[binary-encounter-Bethe (BEB) theory on G0W0 levels//ωB97X-D3(BJ)] gaseous c-C4H2F4, name: 3,3,4,4-tetrafluorocyclobutene (remark: not checked against measurements): total ionisation cross section σ_ion for 12 eV electrons = 0.00184 Å², total ionisation cross section σ_ion for 15 eV electrons = 0.419 Å², total ionisation cross section σ_ion for 20 eV electrons = 2.01 Å², total ionisation cross section σ_ion for 30 eV electrons = 5.65 Å², total ionisation cross section σ_ion for 50 eV electrons = 9.61 Å², total ionisation cross section σ_ion for 70 eV electrons = 11.2 Å²
[binary-encounter-Bethe (BEB) theory on G0W0 levels//ωB97X-D3(BJ)] gaseous NiCl2(py), name: dichloro(pyridine)nickel (remark: not checked against measurements): total ionisation cross section σ_ion for 12 eV electrons = 0.793 Å², total ionisation cross section σ_ion for 15 eV electrons = 3.27 Å², total ionisation cross section σ_ion for 20 eV electrons = 7.76 Å², total ionisation cross section σ_ion for 30 eV electrons = 14.5 Å², total ionisation cross section σ_ion for 50 eV electrons = 20.6 Å², total ionisation cross section σ_ion for 70 eV electrons = 22.1 Å²
[binary-encounter-Bethe (BEB) theory on G0W0 levels//ωB97X-D3(BJ)] gaseous AsOCl, name: chlorooxoarsenic (remark: not checked against measurements): total ionisation cross section σ_ion for 12 eV electrons = 0.0898 Å², total ionisation cross section σ_ion for 15 eV electrons = 1.07 Å², total ionisation cross section σ_ion for 20 eV electrons = 3.01 Å², total ionisation cross section σ_ion for 30 eV electrons = 5.69 Å², total ionisation cross section σ_ion for 50 eV electrons = 7.90 Å², total ionisation cross section σ_ion for 70 eV electrons = 8.36 Å²
[binary-encounter-Bethe (BEB) theory on G0W0 levels//ωB97X-D3(BJ)] gaseous S(O)H, name: hydridooxosulfur (remark: not checked against measurements): total ionisation cross section σ_ion for 12 eV electrons = 0.147 Å², total ionisation cross section σ_ion for 15 eV electrons = 0.589 Å², total ionisation cross section σ_ion for 20 eV electrons = 1.67 Å², total ionisation cross section σ_ion for 30 eV electrons = 3.33 Å², total ionisation cross section σ_ion for 50 eV electrons = 4.81 Å², total ionisation cross section σ_ion for 70 eV electrons = 5.20 Å²
[binary-encounter-Bethe (BEB) theory on G0W0 levels//ωB97X-D3(BJ)] gaseous NbF5(C2H4), name: (ethylene)pentafluoroniobium (remark: not checked against measurements): total ionisation cross section σ_ion for 12 eV electrons = 0.00737 Å², total ionisation cross section σ_ion for 15 eV electrons = 0.319 Å², total ionisation cross section σ_ion for 20 eV electrons = 2.70 Å², total ionisation cross section σ_ion for 30 eV electrons = 7.36 Å², total ionisation cross section σ_ion for 50 eV electrons = 12.1 Å², total ionisation cross section σ_ion for 70 eV electrons = 14.0 Å²
[binary-encounter-Bethe (BEB) theory on G0W0 levels//ωB97X-D3(BJ)] gaseous ScCl3(NHMe2), name: trichloro(dimethylamine)scandium (remark: not checked against measurements): total ionisation cross section σ_ion for 12 eV electrons = 0.358 Å², total ionisation cross section σ_ion for 15 eV electrons = 3.35 Å², total ionisation cross section σ_ion for 20 eV electrons = 8.51 Å², total ionisation cross section σ_ion for 30 eV electrons = 15.6 Å², total ionisation cross section σ_ion for 50 eV electrons = 21.2 Å², total ionisation cross section σ_ion for 70 eV electrons = 22.2 Å²
[binary-encounter-Bethe (BEB) theory on G0W0 levels//ωB97X-D3(BJ)] gaseous SiCl2BrI, name: bromodichloroiodosilane (remark: not checked against measurements): total ionisation cross section σ_ion for 12 eV electrons = 0.706 Å², total ionisation cross section σ_ion for 15 eV electrons = 3.47 Å², total ionisation cross section σ_ion for 20 eV electrons = 8.33 Å², total ionisation cross section σ_ion for 30 eV electrons = 14.3 Å², total ionisation cross section σ_ion for 50 eV electrons = 18.4 Å², total ionisation cross section σ_ion for 70 eV electrons = 18.7 Å²
[binary-encounter-Bethe (BEB) theory on G0W0 levels//ωB97X-D3(BJ)] gaseous AlF3(SMe2), name: (dimethyl sulfide)trifluoroaluminium (remark: not checked against measurements): total ionisation cross section σ_ion for 12 eV electrons = 0.0628 Å², total ionisation cross section σ_ion for 15 eV electrons = 0.626 Å², total ionisation cross section σ_ion for 20 eV electrons = 3.49 Å², total ionisation cross section σ_ion for 30 eV electrons = 8.40 Å², total ionisation cross section σ_ion for 50 eV electrons = 13.0 Å², total ionisation cross section σ_ion for 70 eV electrons = 14.4 Å²
[binary-encounter-Bethe (BEB) theory on G0W0 levels//ωB97X-D3(BJ)] gaseous ZnEtBr, name: bromo(ethyl)zinc (remark: not checked against measurements): total ionisation cross section σ_ion for 12 eV electrons = 0.680 Å², total ionisation cross section σ_ion for 15 eV electrons = 2.39 Å², total ionisation cross section σ_ion for 20 eV electrons = 5.39 Å², total ionisation cross section σ_ion for 30 eV electrons = 9.50 Å², total ionisation cross section σ_ion for 50 eV electrons = 12.7 Å², total ionisation cross section σ_ion for 70 eV electrons = 13.3 Å²
[binary-encounter-Bethe (BEB) theory on G0W0 levels//ωB97X-D3(BJ)] gaseous RhHF2, name: difluorohydridorhodium (remark: not checked against measurements): total ionisation cross section σ_ion for 12 eV electrons = 0.0546 Å², total ionisation cross section σ_ion for 15 eV electrons = 0.544 Å², total ionisation cross section σ_ion for 20 eV electrons = 2.16 Å², total ionisation cross section σ_ion for 30 eV electrons = 4.63 Å², total ionisation cross section σ_ion for 50 eV electrons = 6.96 Å², total ionisation cross section σ_ion for 70 eV electrons = 7.82 Å²
[binary-encounter-Bethe (BEB) theory on G0W0 levels//ωB97X-D3(BJ)] gaseous VOBr3, name: tribromooxovanadium (remark: not checked against measurements): total ionisation cross section σ_ion for 12 eV electrons = 0.431 Å², total ionisation cross section σ_ion for 15 eV electrons = 3.03 Å², total ionisation cross section σ_ion for 20 eV electrons = 7.31 Å², total ionisation cross section σ_ion for 30 eV electrons = 12.5 Å², total ionisation cross section σ_ion for 50 eV electrons = 16.3 Å², total ionisation cross section σ_ion for 70 eV electrons = 16.9 Å²
[binary-encounter-Bethe (BEB) theory on G0W0 levels//ωB97X-D3(BJ)] gaseous SiFCl2Br, name: bromodichlorofluorosilane (remark: not checked against measurements): total ionisation cross section σ_ion for 12 eV electrons = 0.0682 Å², total ionisation cross section σ_ion for 15 eV electrons = 1.45 Å², total ionisation cross section σ_ion for 20 eV electrons = 4.60 Å², total ionisation cross section σ_ion for 30 eV electrons = 9.12 Å², total ionisation cross section σ_ion for 50 eV electrons = 12.8 Å², total ionisation cross section σ_ion for 70 eV electrons = 13.6 Å²
[binary-encounter-Bethe (BEB) theory on G0W0 levels//ωB97X-D3(BJ)] gaseous Ta(iPr)F4, name: tetrafluoro(isopropyl)tantalum (remark: not checked against measurements): total ionisation cross section σ_ion for 12 eV electrons = 0.142 Å², total ionisation cross section σ_ion for 15 eV electrons = 0.794 Å², total ionisation cross section σ_ion for 20 eV electrons = 3.90 Å², total ionisation cross section σ_ion for 30 eV electrons = 9.32 Å², total ionisation cross section σ_ion for 50 eV electrons = 14.5 Å², total ionisation cross section σ_ion for 70 eV electrons = 16.3 Å²
[binary-encounter-Bethe (BEB) theory on G0W0 levels//ωB97X-D3(BJ)] gaseous RuO2H2, name: dihydridodioxoruthenium (remark: not checked against measurements): total ionisation cross section σ_ion for 12 eV electrons = 0.0626 Å², total ionisation cross section σ_ion for 15 eV electrons = 0.716 Å², total ionisation cross section σ_ion for 20 eV electrons = 2.58 Å², total ionisation cross section σ_ion for 30 eV electrons = 5.26 Å², total ionisation cross section σ_ion for 50 eV electrons = 7.67 Å², total ionisation cross section σ_ion for 70 eV electrons = 8.43 Å²
[binary-encounter-Bethe (BEB) theory on G0W0 levels//ωB97X-D3(BJ)] gaseous MoOCl4, name: tetrachlorooxomolybdenum (remark: not checked against measurements): total ionisation cross section σ_ion for 12 eV electrons = 0.180 Å², total ionisation cross section σ_ion for 15 eV electrons = 2.35 Å², total ionisation cross section σ_ion for 20 eV electrons = 7.04 Å², total ionisation cross section σ_ion for 30 eV electrons = 13.2 Å², total ionisation cross section σ_ion for 50 eV electrons = 18.2 Å², total ionisation cross section σ_ion for 70 eV electrons = 19.2 Å²
[binary-encounter-Bethe (BEB) theory on G0W0 levels//ωB97X-D3(BJ)] gaseous InCl2(OtBu), name: (tert-butoxo)dichloroindium (remark: not checked against measurements): total ionisation cross section σ_ion for 12 eV electrons = 0.316 Å², total ionisation cross section σ_ion for 15 eV electrons = 2.79 Å², total ionisation cross section σ_ion for 20 eV electrons = 8.15 Å², total ionisation cross section σ_ion for 30 eV electrons = 15.7 Å², total ionisation cross section σ_ion for 50 eV electrons = 22.1 Å², total ionisation cross section σ_ion for 70 eV electrons = 23.5 Å²